Calculated properties

formula & symmetry & system & functional & result \\
\hline
Pt$_6$NiZn$_2$ & Fmmm & - & r2SCAN meta-GGA & θ$_D$^el 288.5 K \\
ordered ZnS$_{0.25}$Te$_{0.5}$Se$_{0.25}$ & Pm & - & HSE06 hybrid DFT & calculated VBM–CBM gap 1.62 eV \\
Ca$_2$LaNbO$_6$ & C2/m & - & revM11 & calculated VBM–CBM gap 10.41 eV \\
Sc2ZrPd3 & P4/mmm & neutral Zr vacancy, 24-atom cell & r2SCAN meta-GGA & mean radial displacement of the defect's first coordination shell (positive outward) -0.006 angstrom; displacement d$_{max}$ of the most displaced host atom 0.137 angstrom \\
Ni$_3$B & Cmcm & (100) slab, 6.8-Å-thick slab & r2SCAN meta-GGA & density of states within about 0.2 eV of the Fermi energy 0.916 states/eV per atom \\
NbCl$_3$Br & C2/m & neutral bromine-on-chlorine antisite (BrCl) (2-fold site), cell size N$_{atoms}$ = 30 & HSE06+D3(BJ) & calculated largest spacing between adjacent energy levels near the Fermi level 2.005 eV; calculated ε(lowest unoccupied) − ε(highest occupied) 2.005 eV \\
Ga$_2$SnBi$_2$ & I4/mmm & (101) slab, 11.2-Å-thick slab & DFT (PBEsol) & specific surface energy 0.49 J/m2 \\
ordered PbSe$_{0.6}$Te$_{0.4}$ & Immm & (010) slab, 6.3-Å-thick slab & HISS+SOC & CBM depth below vacuum 3.73 eV \\
MgScRhZn & F$\bar{4}$3m & (110) slab, 4.5-Å-thick slab & DFT (PBEsol) & workfunction 3.40 eV \\
Rb$_2$CoI$_4$ & P2$_1$/m & neutral missing iodine atom (VI) (site 1 of 3), cell size N$_{atoms}$ = 28 & LDA+U & total spin moment per cell 11 Bohr magnetons; maximum atom-resolved spin moment 2.455 Bohr magnetons \\
Cu2Cr3SbSe8 & R-3m & neutral Cu vacancy, 28-atom cell & r2SCAN+rVV10 & density of states within about 0.4 eV of the Fermi energy 0.354 states/eV per atom; spin polarization near E$_F$ 25.65 %; total spin moment per cell 16.68 Bohr magnetons; maximum atom-resolved spin moment 2.999 Bohr magnetons \\
Ti$_2$Rh$_6$B & Fm$\bar{3}$m & titanium-site zirconium (ZrTi), site fraction 1/8 & DFT (PBEsol) & density of states within about 0.4 eV of the Fermi energy 0.540 states/eV per atom \\